Within HSE06, a substitutional thallium impurity (TlSi) in diamond cubic silicon [Fd3̄m] (total spin moment of 1 μB in the 0 charge state and 0 μB in the -1 charge state) (remark: from an extrapolated curve; such values missed their lab check) is found to have a relaxation energy in charge state 0, from the equilibrium geometry of charge state -1 of 0.06 eV and a Huang–Rhys factor in charge state 0, starting from the geometry of charge state -1 of 3.5.